Calculations on the reaction ZrI4* → Zr vacancy + ZrI4(g) at a top Zr atom (originally bonded to 6 F; already out on the surface, 6.4 Å from its lattice site) on surface-fluorinated monoclinic ZrO<sub>2</sub>(-111) (F coverage: 18.0 atoms/nm²) (on a reconstructed surface, cell area 1.33 nm²) with RPBE//r2SCAN+rVV10 (remark: not checked against measurements; a state may be metastable; includes a rearrangement of the surface; the surface has many rebuilt forms, and lower ones may exist; the surface is metastable, as it has a lower form) yield an energy to desorb the etch product of -0.05 eV.
Calculations on the reaction Ga(Me2amd)3* → Ga vacancy + Ga(Me2amd)3(g) (Me2amd = N,N'-dimethylacetamidinate) at a top Ga atom (originally bonded to 5 F) on GaF<sub>3</sub>(01-12), fivefold site (simulation cell with a 2.01 nm² cross-section parallel to the surface) with HSE06-D3(BJ)//r2SCAN+rVV10 (remark: not checked against measurements; a state may be metastable) yield an energy to desorb the etch product of 3.84 eV.
With ωB97M-V//r2SCAN+rVV10, we obtain for the reaction La(OH)2* + F* → La vacancy + LaF(OH)2(g) at a top La atom (originally bonded to 9 F) on LaF<sub>3</sub>(0001) surface (simulation cell with a 1.33 nm² cross-section parallel to the surface) (remark: not checked against measurements) an energy to desorb the etch product of 6.73 eV.
With RPBE//r2SCAN+rVV10, we obtain for the reaction Co(NMe2)2* → Co(NMe2)2(g) at the added Co atom (originally bonded to 4 Cl) on CoCl<sub>2</sub>(10-14) surface with one added formula unit of CoCl<sub>2</sub> (simulation cell with a 1.49 nm² cross-section parallel to the surface) (remark: not checked against measurements; its electronic state is in doubt) an energy to desorb the etch product of 0.96 eV.
Calculations on the reaction Mn(HCOO)* + Cl* → Mn vacancy + MnCl(HCOO)(g) at a top Mn atom (originally bonded to 5 Cl) on MnCl<sub>2</sub>(10-14) surface (simulation cell with a 1.58 nm² cross-section parallel to the surface) with rev-vdW-DF2//r2SCAN+rVV10 (remark: not checked against measurements) yield an energy to desorb the etch product of 2.38 eV.
With r2SCAN+rVV10, we obtain for the reaction Al(acnac)3* → Al vacancy + Al(acnac)3(g) (acnac = 4-iminopent-2-en-2-olate) at a top Al atom (originally bonded to 3 F and 3 O) on fluorinated α-Al2O3(0001), with 10.2 F per nm² (in a rebuilt form of the surface, 1.37 nm² cell) (remark: not checked against measurements; a state may be metastable; crowded by its periodic images; the surface has many rebuilt forms, and lower ones may exist) an energy to desorb the etch product of 6.57 eV.
Calculations on the reaction Zr(tfac)2* + 2 F* → ZrF2(tfac)2(g) (tfac = trifluoroacetylacetonate) at the added Zr atom (originally bonded to 6 F) on β-ZrF4(100) with one added ZrF4 unit (1.54 nm² cell) with RPBE//r2SCAN+rVV10 (remark: not checked against measurements) yield an energy to desorb the etch product of -0.32 eV.
Calculations on the reaction HfH3* + F* → Hf vacancy + HfH3F(g) at a top Hf atom (originally bonded to 6 F) on HfF<sub>4</sub>(-111) surface (simulation cell with a 1.78 nm² cross-section parallel to the surface) with RPBE//r2SCAN+rVV10 (remark: not checked against measurements) yield an energy to desorb the etch product of 2.26 eV.
With r2SCAN+rVV10, we obtain for the reaction Al(CH3COO)2* + F* → Al vacancy + AlF(CH3COO)2(g) at a top Al atom (originally bonded to 5 F) on five-coordinate site of α-AlF<sub>3</sub>(01-12) (simulation cell with a 1.92 nm² cross-section parallel to the surface) (remark: not checked against measurements; a state may be metastable) an energy to desorb the etch product of 6.45 eV.
With RPBE//r2SCAN+rVV10, we obtain for the reaction Sn(CF3COO)* + 3 F* → Sn vacancy + SnF3(CF3COO)(g) at a top Sn atom (originally bonded to 5 O and 1 F) on fluorinated rutile SnO<sub>2</sub>(110) (9.3 F/nm²) (simulation cell with a 1.29 nm² cross-section parallel to the surface) (remark: not checked against measurements; sensitive to the slab's thickness) an energy to desorb the etch product of 2.24 eV.
Calculations on the reaction Hf(py)* + 4 F* → Hf vacancy + HfF4(py)(g) (py = pyridine) at a top Hf atom (originally bonded to 6 F) on amorphous HfOF<sub>2</sub> (simulation cell with a 1.39 nm² cross-section parallel to the surface) with RPBE//r2SCAN+rVV10 (remark: not checked against measurements; a state may be metastable; one site of one small amorphous model) yield an energy to desorb the etch product of 0.48 eV.
Calculations on the reaction Sr(CO)2* + 2 F* → Sr vacancy + SrF2(CO)2(g) at a top Sr atom (originally bonded to 7 F) on SrF<sub>2</sub>(111) surface (simulation cell with a 1.29 nm² cross-section parallel to the surface) with rev-vdW-DF2//r2SCAN+rVV10 (remark: not checked against measurements; a state may be metastable) yield an energy to desorb the etch product of 4.17 eV.
With RPBE//r2SCAN+rVV10, we obtain for the reaction YCl3(en)* + 3 H* (on O) → Y vacancy holding 3 H + YCl3(en)(g) (en = ethylenediamine) at a top Y atom (originally bonded to 5 O) on bare bixbyite Y2O3(111) (1.94 nm² cell) (remark: not checked against measurements; a state may be metastable) an energy to desorb the etch product of 3.34 eV.
With HSE06-D3(BJ)//r2SCAN+rVV10, we obtain for the reaction Ni(OCH3)* + F* → Ni vacancy + NiF(OCH3)(g) at a top Ni atom (originally bonded to 5 F) on NiF<sub>2</sub>(110) surface (simulation cell with a 1.20 nm² cross-section parallel to the surface) (remark: not checked against measurements) an energy to desorb the etch product of 5.24 eV.
Calculations on the reaction SnI2* + 2 F* → Sn vacancy + SnF2I2(g) at a top Sn atom (originally bonded to 6 F) on SnF<sub>4</sub>(001) surface (simulation cell with a 1.65 nm² cross-section parallel to the surface) with rev-vdW-DF2//r2SCAN+rVV10 (remark: not checked against measurements; a state may be metastable) yield an energy to desorb the etch product of 2.07 eV.
With r2SCAN+rVV10, we obtain for the reaction ScI2* + F* → Sc vacancy + ScFI2(g) at a top Sc atom (originally bonded to 5 F) on ScF<sub>3</sub>(100), fivefold site (simulation cell with a 1.62 nm² cross-section parallel to the surface) (remark: not checked against measurements; a state may be metastable; includes a rearrangement of the surface; the vacancy's form may be peculiar to r2SCAN+rVV10) an energy to desorb the etch product of 5.66 eV.
Calculations on the reaction ZnBr* + F* → ZnFBr(g) at the added Zn atom (originally bonded to 5 F) on ZnF<sub>2</sub>(110) surface with one added formula unit of ZnF<sub>2</sub> (simulation cell with a 1.65 nm² cross-section parallel to the surface) with HSE06-D3(BJ)//r2SCAN+rVV10 (remark: not checked against measurements) yield an energy to desorb the etch product of 1.96 eV.
With RPBE//r2SCAN+rVV10, we obtain for the reaction In(N2H4)* + 3 F* → In vacancy + InF3(N2H4)(g) at a top In atom (originally bonded to 6 F) on InF<sub>3</sub>(01-12) surface (simulation cell with a 1.17 nm² cross-section parallel to the surface) (remark: not checked against measurements) an energy to desorb the etch product of 3.09 eV.